6-atom Mg cluster adsorbed on H-passivated Si(100)-2×1, one H bonded to every dimer atom, prior to any reaction with the substrate | PBEsol (remark: the same calculation in r2SCAN+rVV10 missed its lab check; a lower flat form between the capping groups may have been missed; a larger cell may hold a lower, longer shape; rests on an intact structure that is metastable against reacting with the surface) | energy of the heaped or upright form less the flat-lying form -0.79 eV
a 4-atom Bi cluster on a free monolayer of MoS2, with one top S in 16 missing, unreacted with the surface | r2SCAN+rVV10 (remark: this method missed its lab check; only one of the forms has an atom in the vacancy) | energy of the heaped or upright form less the flat-lying form -2.06 eV
a 3-atom Fe cluster on α-cristobalite SiO2(101) with 2.4 OSiMe3 and 2.4 OH per nm², unreacted with the surface | PBEsol (remark: the same calculation in r2SCAN+rVV10 missed its lab check; may include a change of the surface itself; an atom lies within the surface; rests on an intact structure that is metastable against reacting with the surface) | energy of the heaped or upright form less the flat-lying form 0.41 eV
a 5-atom Pt cluster on bare RuO2(110), unreacted with the surface | r2SCAN+rVV10 (remark: this method missed its lab check; the slab's magnetism may be an artefact) | energy of the heaped or upright form less the flat-lying form -0.81 eV
a 4-atom Fe cluster on β-Si3N4(10-10) with 4.5 NH2 and 4.5 NH per nm², unreacted with the surface | r2SCAN+rVV10 (remark: this method missed its lab check; an atom lies within the surface; rests on an intact structure that is metastable against reacting with the surface; the flat form may be barely stable, or a saddle; the flat form isn't level) | energy of the heaped or upright form less the flat-lying form -0.63 eV
adsorbed Mg cluster of size n = 4 on Co(0001), prior to any reaction with the substrate | RPBE (remark: the same calculation in r2SCAN+rVV10 missed its lab check; a larger cell may hold a lower, longer shape) | energy of the heaped or upright form less the flat-lying form 0.97 eV